DFT results

PBEsol+U run on Ca2AlCrF10 [P-1] (remark: doubtful) finished: CBM effective mass = 6.81 m₀
GGA-PBEsol run on BeCd2O3 [Cmc21] finished: CBM effective mass = 0.21 m₀
r²SCAN run on SnSe [P21/m], ultrathin sheet, 1 monolayer (remark: doubtful: the cells may differ in a second way, such as a distortion that only some of them made, so their differences needn't come from the stated change) finished: CBM effective mass = 0.12 m₀
HISS run on Ti4Ni3PtGe4 [P-43m] finished: CBM effective mass = 0.55 m₀